Simulation summary

With PBE+D3(BJ), we obtain for tantalum substituting for tungsten (site 3 of 4) in ordered WS0.25Se1.75 (#156) (substitution level 1/12) (remark: doubtful) a net spin moment of the cell of 0.045 μB and a largest spin moment on one atom of 0.008 μB. Calculations on a neutral manganese antisite on the molybdenum site in MnMoO4 (#13) (24 atoms per supercell) with r2SCAN (remark: not the ground state) yield a net spin moment of the cell of 21 μB and a largest spin moment on one atom of 3.491 μB. With PBEsol, we obtain for aluminum substituting for silicon in beta-Si3N4 (#176) (substitution level 1/12) (remark: doubtful: the moment doesn't fit the electron count, so bands are partly filled on this k-mesh) a net spin moment of the cell of 0.775 μB and a largest spin moment on one atom of 0.141 μB. With LDA, we obtain for the neutral lithium vacancy in α-LiGaO2 (#166) (28 atoms per supercell) a net spin moment of the cell of 0.999 μB and a largest spin moment on one atom of 0.095 μB. With WC, we obtain for Zr substituting for Y in LiYSe2 (R-3m) (25% Zr) (remark: doubtful) a net spin moment of the cell of 0.003 μB and a largest spin moment on one atom of 0.001 μB. Calculations on a neutral Ga vacancy (site 2 of 5) in Ga5AlP4As2 (P3m1) (36-atom cell) with r2SCAN (remark: doubtful) yield a net spin moment of the cell of 0.995 μB. With PBEsol, we obtain for the neutral scandium vacancy (site 2 of 3) in ordered Sc0.5Al0.5N (#8) (36 atoms per supercell) (remark: doubtful) a net spin moment of the cell of 0.080 μB and a largest spin moment on one atom of 0.011 μB. With PBE, we obtain for Al substituting for Si in 2H-SiC (P63mc) (under -0.5% of biaxial strain in the (0001) plane, 25% Al) (remark: doubtful) a net spin moment of the cell of 0.101 μB and a largest spin moment on one atom of 0.047 μB. Calculations on a substitutional boron dopant in a sheet of C (x_B = 12.5%) with PBEsol (remark: doubtful) yield a net spin moment of the cell of 0.111 μB and a largest spin moment on one atom of 0.024 μB. Calculations on a neutral Nb vacancy in rhombohedral KNbO3 (R3m) (35-atom cell) with PBE yield a net spin moment of the cell of 5 μB and a largest spin moment on one atom of 0.693 μB. With LDA, we obtain for the neutral fluorine vacancy in rock-salt CsF (#225) (32 atoms per supercell) (remark: doubtful) a net spin moment of the cell of 0.000 μB and a largest spin moment on one atom of 0.000 μB. Calculations on erbium substituting for titanium in Ti2SiGeO8 (#71) (substitution level 1/6) with PBEsol (remark: doubtful) yield a net spin moment of the cell of 3.906 μB. Calculations on chlorine substituting for sulfur (next to 3 Sn) in ZrSn3S8 (#166) (substitution level 1/32) with PBE (remark: doubtful) yield a net spin moment of the cell of 0.077 μB and a largest spin moment on one atom of 0.007 μB. Calculations on the neutral rhenium vacancy in Li2IrReO6 (#148) (40 atoms per supercell) with revTPSS (remark: doubtful: the moment doesn't fit the electron count, so bands are partly filled on this k-mesh) yield a net spin moment of the cell of 1.459 μB and a largest spin moment on one atom of 0.189 μB. With PBEsol, we obtain for the neutral lanthanum vacancy in La3AgGeS7 (#173) (24 atoms per supercell) (remark: doubtful: the moment doesn't fit the electron count, so bands are partly filled on this k-mesh) a net spin moment of the cell of 0.531 μB and a largest spin moment on one atom of 0.081 μB. With PBEsol, we obtain for aluminum substituting for silicon in Si2N2O (#36) (substitution level 1/12) (remark: doubtful) a net spin moment of the cell of 0.185 μB and a largest spin moment on one atom of 0.025 μB.